initially bare In2O3(111) slab in the bixbyite structure with 3.4 O/nm² removed and 2 F added in place of each, removal of one surface atom as InF3(g), 1.78 nm² slab cell by r2SCAN+rVV10 (remark: not checked against measurements; a rebuilt layer, which a real surface needn't reach; an upper bound) => lowest removal energy found among the sites, with any ligands supplied by the surface 6.34 eV
gas-phase dissociation HfCl3(NEt2)⁺ → HfCl3 + NEt2⁺ (rearranged) by ωB97M-V//ωB97X-D3(BJ) (remark: not checked against measurements) => ΔE of dissociation at 0 K 0.99 eV
tungsten at the coincidence-lattice interface of ruthenium (0001) with the titanium-terminated (111) face of TiN, one solute per 1.01 nm² of interface, lattice-matched at 16:13 surface cells with a 13.9° twist, mismatch strain of 0.3% and 0.3% taken up by TiN by r²SCAN (remark: not checked against measurements; an idealized interface, with no sites tried inside the TiN) => E_seg at the most favorable segregation site, relative to a substitutional site in bulk Ru (negative if bound) -0.11 eV
MeCpH adsorbed on Pt(111), MeCpH: 1-methylcyclopentadiene by RPBE//rev-vdW-DF2 (remark: the same calculation in rev-vdW-DF2 missed its lab check) => E_ads (negative if bound) -0.70 eV, energy of formation from CH4(g) and H2(g) 6.43 eV
one NH3 molecule on free-standing graphene with a six-atom hole (one ring) whose 6 rim atoms each carry one H by HSE06-D3(BJ) on r2SCAN+rVV10 geometries (remark: r2SCAN+rVV10 missed its lab check on the few such cases measured; partly strain, at r2SCAN+rVV10's lattice constant) => saddle-point energy for passage through the sheet, referenced to the gas phase 1.86 eV, permeation barrier from the physisorbed state 2.25 eV
bare Cu(111), reaction Hf(OtBu)4 → C16H35HfO4* + H* (by C-H scission; Hf(OtBu)4 = tetrakis(tert-butoxo)hafnium) at a full inhibitor layer of ethanol (bound by EtOH → C2H5O* + ½ H2; 4.7 per nm²), 1.48 nm² cell, gas at 10 Pa by transition-state theory on r2SCAN+rVV10 (remark: not checked against measurements; an unconfirmed saddle; the inhibitors move aside, over an unknown barrier; with estimated vibrations) => Arrhenius activation energy referenced to the adsorbed state at 250 °C 1.50 eV, log10 of the pre-exponential factor for the reaction from the adsorbed state in s⁻¹ at 250 °C 11.6, base-10 logarithm of the unimolecular rate constant from the adsorbed state in s⁻¹ at 250 °C -2.9, log10 of the rate constant of the reverse reaction in s⁻¹ at 250 °C 7.8, log10 of the reactive sticking coefficient at 250 °C -15.9
a 2-atom Ni cluster on hydroxylated α-Al2O3(0001), with 15.3 bridging OH per nm², lowest flat-lying form by r2SCAN+rVV10 (remark: may include a change of the surface itself) => r_min(Ni-Ni) within the cluster 2.23 Å, d_min to surface O 1.97 Å, total Bader charge of the cluster 0.01 e, total Hirshfeld spin moment of the cluster 2.1 Bohr magnetons, adhesion energy relative to the free cluster frozen in its supported geometry (positive = bound) 1.64 eV
wurtzite AlN, Zn interstitial, uncharged defects at 1E20/cm3, mean over crystal directions by HSE06 (partly with r2SCAN force constants) + T-matrix and Boltzmann transport (remark: the same calculation in r2SCAN missed its lab check) => 300 K lattice thermal conductivity with phonon MFPs boundary-limited to 20 nm 24.9 W/m·K, 300 K lattice thermal conductivity with phonon MFPs boundary-limited to 100 nm 46.1 W/m·K, 300 K lattice thermal conductivity with phonon MFPs boundary-limited to 1000 nm 69.0 W/m·K
CH2CH(a) → C2H2(a) + H(a) on TiN(100)-N/Ti by RPBE//rev-vdW-DF2 => energy barrier for the surface reaction from the adsorbed initial state 1.85 eV
gaseous MoCl(NMe2), name: chloro(dimethylamido)molybdenum by B2GP-PLYP-D3(BJ)//ωB97X-D3(BJ) (remark: not checked against measurements; spin-contaminated) => IE_v 7.66 eV, vertical EA 0.64 eV
RuAl (Pm-3m), step along [011] on the Al-ended (100) surface, unreconstructed, one layer high, from the vicinal (2 -1 1) surface with terraces 4.2 Å wide, third lowest-energy edge termination in PBEsol at midway chemical potentials, whose least coordinated atom is Ru with 8 neighbours, with 1 fewer Al atom per period than the crystal and its terraces would have by LDA on rescaled PBEsol geometries (remark: such dipoles came out smaller than the few measured ones) => step-edge dipole p_step per unit cell along the step (positive if the work function drops) -0.841 D
C54 TiSi2(001) / 7.7 F atoms per nm² / bcc Mo(110) junction, written from lowest layer to highest, supercell of 4:11 surface cells, strained by no more than 2%, each crystal's close-packed rows at 13° to those just beneath, a-axis shortest, c-axis longest by r²SCAN (remark: this method missed its lab check; an idealized interface; the parted faces rebuild; a lower structure may exist) => work of separation W_sep at the weakest plane 1.47 J m-2